[GFN1-xTB (tight binding)] B3 BeSe, +3% biaxial strain in the (001) plane: atomic volume = 17.7 Å3/atom
[PBEsol] Hg2SnSiAs4 (I-4), +1% biaxial strain in the (001) plane: atomic volume = 26.1 Å3/atom
[PET-OMat-S (machine-learned potential)] TaNbRu3 (Cmcm): atomic volume = 15.9 Å3/atom
[SOGGA11] RuSi₄P₄ (P1, triclinic): atomic volume = 16.6 Å3/atom